Simulation summary

Na3CeAc2S6 (C2/m) by r²SCAN+rVV10 shifted to the HSE06 gap -> RI (long-wavelength limit) 2.03, high-frequency dielectric constant ε_∞ 4.12, refractive index at 589 nm 2.08, long-wavelength Δn 0.089, birefringence (λ = 589 nm) 0.100, Abbe value 27
Cu3Sb(PO4)4 (Pm) by r²SCAN shifted to the HSE06 gap -> RI (long-wavelength limit) 2.24, high-frequency dielectric constant ε_∞ 5.02, refractive index at 589 nm 1.92, long-wavelength Δn 0.431, birefringence (λ = 589 nm) 0.572, lowest photon energy with direct absorption coefficient α_dir ≥ 1 μm⁻¹ 1.39 eV
K3SnGe2Br9 (P-3m1) by r²SCAN+rVV10 shifted to the HSE06 gap -> RI (long-wavelength limit) 2.62, high-frequency dielectric constant ε_∞ 6.87, refractive index at 589 nm 2.88, long-wavelength Δn 0.028, birefringence (λ = 589 nm) 0.070, lowest photon energy with direct absorption coefficient α_dir ≥ 1 μm⁻¹ 0.79 eV
K2LiIrCl6 (P-3m1) by r²SCAN+rVV10 shifted to the HSE06 gap -> RI (long-wavelength limit) 1.80, high-frequency dielectric constant ε_∞ 3.25, refractive index at 589 nm 1.84, long-wavelength Δn 0.006, birefringence (λ = 589 nm) 0.006, Abbe value 32
Na2CuHgF8 (P-1) by r²SCAN shifted to the HSE06 gap -> RI (long-wavelength limit) 1.69, high-frequency dielectric constant ε_∞ 2.86, refractive index at 589 nm 1.77, long-wavelength Δn 0.407, birefringence (λ = 589 nm) 0.493, lowest photon energy with direct absorption coefficient α_dir ≥ 1 μm⁻¹ 2.74 eV
Ca2Co2O5 (P2/c) by r²SCAN+U shifted to the HSE06 gap -> RI (long-wavelength limit) 2.17, high-frequency dielectric constant ε_∞ 4.72, refractive index at 589 nm 2.33, long-wavelength Δn 0.039, birefringence (λ = 589 nm) 0.007, lowest photon energy with direct absorption coefficient α_dir ≥ 1 μm⁻¹ 2.48 eV
defect chalcopyrite CdAl2Te4 by r²SCAN+rVV10 shifted to the HSE06 gap -> RI (long-wavelength limit) 2.68, high-frequency dielectric constant ε_∞ 7.20, refractive index at 589 nm 2.95, long-wavelength Δn 0.008, birefringence (λ = 589 nm) 0.004, lowest photon energy with direct absorption coefficient α_dir ≥ 1 μm⁻¹ 2.62 eV
C6H16F2N2O6SU (P-1) by r²SCAN+rVV10 shifted to the HSE06 gap -> RI (long-wavelength limit) 1.61, high-frequency dielectric constant ε_∞ 2.60, refractive index at 589 nm 1.63, long-wavelength Δn 0.068, birefringence (λ = 589 nm) 0.067, Abbe value 54
Na2USnSe4 (P2/m) by r²SCAN+rVV10 shifted to the HSE06 gap -> RI (long-wavelength limit) 2.70, high-frequency dielectric constant ε_∞ 7.27, refractive index at 589 nm 3.14, long-wavelength Δn 0.388, birefringence (λ = 589 nm) 0.852, lowest photon energy with direct absorption coefficient α_dir ≥ 1 μm⁻¹ 1.82 eV
Na3Y3HfS8 (R-3m) by r²SCAN shifted to the HSE06 gap -> RI (long-wavelength limit) 2.25, high-frequency dielectric constant ε_∞ 5.07, refractive index at 589 nm 2.37, long-wavelength Δn 0.155, birefringence (λ = 589 nm) 0.197, Abbe value 13
C24H32Cl2N8O2Pt (P-1) by r²SCAN+rVV10 shifted to the HSE06 gap -> RI (long-wavelength limit) 1.79, high-frequency dielectric constant ε_∞ 3.21, refractive index at 589 nm 1.85, long-wavelength Δn 0.265, birefringence (λ = 589 nm) 0.336, Abbe value 16
CaSc2O4 (Fd-3m) by r²SCAN shifted to the HSE06 gap -> RI (long-wavelength limit) 1.88, high-frequency dielectric constant ε_∞ 3.55, refractive index at 589 nm 1.92, Abbe value 41, lowest photon energy with direct absorption coefficient α_dir ≥ 1 μm⁻¹ 5.92 eV, calculated optical absorption onset relative to E_g 0.35 eV